Calculated properties

Q: What does mBEEF give for monoclinic B4Co3Ni in Cm, #8?
A: The density of states within about 0.4 eV of the Fermi level is 0.397 states/eV per atom.

Q: What does HSE06 give for the point defect V_Hf (q = 0) (site 1 of 4) in rhombohedral C3Hf7 in R-3m, #166 (30-atom cell)?
A: The density of states within about 0.4 eV of the Fermi level is 0.470 states/eV per atom.